According to r2SCAN, a MnW2B2(2 0 1) slab [P4/mbm, tetragonal] has a workfunction of 4.75 eV.

At the r²SCAN+rVV10 level, MnP-type rhodium monoarsenide shows a mass density of 9.56 g/cc, a crystal binding energy relative to isolated atoms of 4.98 eV per atom and an electronic density of states at the Fermi level N(E_F) of 0.417 per eV per atom. Experiment gives it a density of 9.72 g/cm³ (cherepanovite, natural mineral with minor Ru, Pt, Ni, calculated from X-ray cell).

According to r²SCAN+rVV10, the (116) surface of Li3CaCuTe3 [I-4m2] has a specific surface energy of 0.57 J/m2.

According to r2SCAN, Ba3Sr6La6Al6Re4O35 [C2/m] has a shear elastic modulus of 91 GPa and an elastic modulus of 230 GPa.

At the r2SCAN level, BaMo2O7 [P-1] shows a ΔH_f of -2.48 eV per atom.

According to r2SCAN, the (11-22) surface of Y4Mn3Al5 [P-6m2] has a specific surface energy of 1.35 J/m2.

At the HSE06 level, FeCu5O4 [P-1, triclinic] shows a cell volume per atom of 14.0 Å³ per atom.

At the r2SCAN level, sodium tetratungstate [P-1, triclinic] shows a ΔH_f of -2.26 eV per atom.

According to r2SCAN, Fe2TbSiC [Cmcm, orthorhombic] (remark: 4f moments left out) has a maximum magnetic moment on an individual atom of 1.86 μB, a saturation magnetisation μ_0M_s of 0.00 T, a magnitude of the spin polarisation of the Fermi-level density of states of 0.00 % and an energy gain of the FM state over the most stable alternative spin configuration of -120 meV per magnetic atom.

At the r2SCAN level, WCu2O6 [P42/mnm, tetragonal] shows a ΔH_f of -1.27 eV per atom.

At the r2SCAN level, MnSr2BaPHF4 [R3m, rhombohedral] shows a total magnetic moment per atom of 0.00 μB/atom.

At the LDA level, Ga2Co [P4/mmm, tetragonal] shows a cell volume per atom of 13.4 Å³ per atom.